DFT results

At the r²SCAN+rVV10 level, YSbSe3 [P21/m] (at 600 K) shows a 50% thermal conductivity accumulation frequency at 100 nm grain size of 41 1/cm and a 90% thermal conductivity accumulation frequency at 100 nm grain size of 103 1/cm.
According to r2SCAN, MnCu2SiS4 [I-42m, no. 121] (at 300 K) has a 50% thermal conductivity accumulation frequency at 100 nm grain size of 52 1/cm and a 90% thermal conductivity accumulation frequency at 100 nm grain size of 112 1/cm.
According to r2SCAN, V8C7 [P4332, no. 212] (at 600 K) has a 50% thermal conductivity accumulation frequency at 100 nm grain size of 134 1/cm and a 90% thermal conductivity accumulation frequency at 100 nm grain size of 213 1/cm.
According to r²SCAN+rVV10, LiCsCl2 [C2/c, no. 15] (at 300 K) has a 50% thermal conductivity accumulation frequency at 100 nm grain size of 28 1/cm and a 90% thermal conductivity accumulation frequency at 100 nm grain size of 148 1/cm.